{"formula": "Mn4ZnMgS8", "sg": "C2/m, #12", "xc": "r²SCAN", "resistivity–mean free path product along the worst axis [×10⁻¹⁶ Ω m²]": 995}
{"formula": "Y2S", "sg": "P4/nmm", "xc": "r2SCAN+rVV10", "resistivity–mean free path product along the worst axis [×10⁻¹⁶ Ω m²]": 191}
{"formula": "Ir2RhMg3Y2La", "sg": "Amm2, #38", "xc": "r²SCAN", "average net Bader charge per La atom [e]": 1.28, "average net Bader charge per Y atom [e]": 1.63, "average net Bader charge per Mg atom [e]": 1.42, "average net Bader charge per Rh atom [e]": -3.33, "average net Bader charge per Ir atom [e]": -2.74}
{"formula": "Y2SnSi2", "sg": "P4/mbm", "xc": "r²SCAN", "Y 4d PDOS at E_F (states/eV/Y atom)": 0.51, "Sn 5s PDOS at E_F (states/eV/Sn atom)": 0.081, "Sn 5p PDOS at E_F (states/eV/Sn atom)": 0.32, "Si 3p PDOS at E_F (states/eV/Si atom)": 0.18}